In on Ga's site next to a vacancy of Ga in zinc-blende GaAs [F-43m] was studied in DFT-HSE06 (remark: In_Ga–v_Ga can rearrange into a lower defect; another spin is within 0.1 eV), where its total spin moment for q = 0 equals 3 μB and its total spin moment for q = -1 equals 2 μB.

Within DFT-HSE06, F at an interstitial site neighboring Ti on the Zr site (Fᵢ–Ti(Zr)) in m-ZrO₂ (remark: Ti_Zr–F_i(+1) can rearrange into a lower defect; Ti_Zr–F_i(+1) is lower with its parts further apart; the host may rearrange around Ti_Zr–F_i(+1); a lower state of Ti_Zr–F_i(+1) may be missing; the host may rearrange around Ti_Zr–F_i(0); Ti_Zr–F_i can rearrange into a lower defect) is found to have a (+1/0) charge transition level above the VBM of 0.46 eV and a (+1/0) charge transition level below the CBM of 4.74 eV.